Calculated properties

Crystal & Space group & Case & Method & Result \\
\hline
Mo3SSe7W & - & two-dimensional crystal, under an in-plane biaxial strain of +1% & r2SCAN meta-GGA & energy relative to the unstrained cell 2.668 meV/atom; mean in-plane stress, positive in tension 1.450 N/m \\
GeSi3 & P-6m2, no. 187 & under biaxial strain of +1.5% in the (11-20) plane, other dimensions fixed & PET-OMAD-S (machine-learned potential) & energy relative to the unstrained cell 5.774 meV/atom; mean in-plane stress, positive in tension 2.897 GPa \\
MoSSe & P-3m1 & -4.5% biaxial strain in the (0001) plane & PBE+D3(BJ) & energy relative to the unstrained cell 65.06 meV/atom; mean in-plane stress, positive in tension -13.34 GPa \\
HfO8Si2Zr & I-4m2, no. 119 & +1.2% uniaxial strain parallel to [100] & PET-MAD-S 1.6 (machine-learned potential) & energy relative to the unstrained cell 1.774 meV/atom; uniaxial stress, positive in tension 4.268 GPa \\
Ge3N8Si2Sn & Pm, no. 6 & -1.6% uniaxial strain parallel to [010] & SevenNet-0 (machine-learned potential) & energy relative to the unstrained cell 3.244 meV/atom; uniaxial stress, positive in tension -5.140 GPa \\
MgZnO2 & P3m1 & +1.5% uniaxial strain along [0001] & DFT (PBEsol) & energy relative to the unstrained cell 0.901 meV/atom; uniaxial stress, positive in tension 1.797 GPa \\
BiO6Sr2Ta & Amm2, no. 38 & +2% equibiaxial strain in (010) & SevenNet-0 (machine-learned potential) & energy relative to the unstrained cell 3.076 meV/atom; mean in-plane stress, positive in tension 1.357 GPa \\
zinc-blende SiGe & F-43m & +3.6% shear strain between [110] and [001] & TPSS & energy relative to the unstrained cell 6.082 meV/atom; shear stress 2.477 GPa \\